At the r2SCAN level, monoclinic AgInAl4Te8(100) (space group No. 5) shows an ionization energy of 5.51 eV. According to r2SCAN, triclinic ordered Ga0.5Al1.5O3(001) (space group No. 2) has an ionization energy of 7.19 eV. At the r2SCAN level, the (100) surface of CaAs2P (space group P-1) shows an ionization energy of 3.44 eV. According to r2SCAN, the (100) surface of Lu2ZrO5 (space group C2/m) has an ionization energy of 5.81 eV. According to r²SCAN+rVV10, the (001) surface of NbCl4 (space group C2/m) has an ionization energy of 6.80 eV. At the r²SCAN+rVV10 level, tetragonal Al2GeTe(110) (space group No. 122) shows an ionization energy of 5.05 eV. At the r²SCAN+rVV10 level, tetragonal Hf2TiO6(110) (space group No. 136) shows an ionization energy of 7.78 eV. At the r²SCAN+rVV10 level, 2H-MoSe2(0001) shows an ionization energy of 5.36 eV. According to r²SCAN+rVV10, tetragonal CuAl2AsSe2(001) (space group No. 119) has an ionization energy of 4.97 eV. According to r²SCAN+rVV10, the (102) surface of MgHgCd2Se4 (space group I-42m) has an ionization energy of 6.00 eV. According to r²SCAN+rVV10, rhombohedral TlLaI(0001) (space group No. 166) has an ionization energy of 4.16 eV. At the r2SCAN level, cubic CsY(SeO3)2(100) (space group No. 205) shows an ionization energy of 6.47 eV. At the r2SCAN level, CuPt-ordered GaAs0.5P0.5(11-20) (space group No. 160) shows an ionization energy of 5.31 eV. At the r2SCAN level, the (111) surface of Na2Te (space group Fm-3m) shows an ionization energy of 4.30 eV. At the r2SCAN level, rhombohedral Sr4HfO6(11-20) (space group No. 167) shows an ionization energy of 4.08 eV. At the r2SCAN level, cation-ordered orthorhombic ZnTiN2(100) shows an ionization energy of 4.49 eV. At the r²SCAN+rVV10 level, orthorhombic HgCdPCl(001) (space group No. 51) shows an ionization energy of 6.03 eV. At the r2SCAN level, the (0001) surface of MgZn2N2 (space group P-3m1) shows an ionization energy of 3.58 eV. According to r2SCAN, monoclinic Ag2CO3(10-1) has an ionization energy of 4.92 eV. At the r2SCAN level, trigonal ordered Cd0.2Zn0.8S(11-20) (space group No. 156) shows an ionization energy of 6.27 eV. At the r²SCAN+rVV10 level, cation-ordered wurtzite Zn3WN4(010) shows an ionization energy of 5.62 eV. According to r2SCAN, monoclinic LiNd6O4(BO3)3F2(001) (space group No. 15) (remark: 4f levels left out) has an ionization energy of 6.00 eV. According to r2SCAN, the (10-1) surface of monoclinic Li2ZrO3 (space group C2/c) has an ionization energy of 5.35 eV. At the r2SCAN level, the (010) surface of CaTa2O6 (space group Pbcn) shows an ionization energy of 7.53 eV.